First-principles data

- amorphous InGaZnO4 of low density (5.53 g/cm³), O atom (bonded to 2 In and 2 Zn at 1.96 to 2.17 Å), defect-free, quenched sample 1: r2SCAN with semicore states (remark: such values missed their lab check; a learned potential made the glass) quadrupole coupling C_Q of ¹⁷O 3.24 MHz
- a-InGaO (In:Ga = 1:2), O atom (bonded to 2 In and 1 Ga; 3.94 Å from the defect) at interstitial H (charge -1; as H on metal; nearest metals In at 1.8 Å, Ga at 2.1 Å, Ga at 3.1 Å, Ga at 3.4 Å and Ga at 3.7 Å): HSE06 on r2SCAN geometries (remark: such values missed their lab check; a learned potential made the glass; usually not the lowest form at this charge) quadrupole coupling C_Q of ¹⁷O 5.91 MHz
- In-Ga-Zn oxide (amorphous, 4:1:1 metal atomic ratio), O atom (bonded to 4 In; 3.20 Å from the defect) at an O vacancy holding two H (charge +2; as one H on metal and a hydroxyl; the missing O was bonded to 3 In and 1 Zn; nearest metals Zn at 1.9 Å, In at 2.1 Å, In at 2.2 Å, In at 2.4 Å and In at 3.6 Å): HSE06 on r2SCAN geometries (remark: such values missed their lab check; a learned potential made the glass) quadrupole coupling C_Q of ¹⁷O -1.12 MHz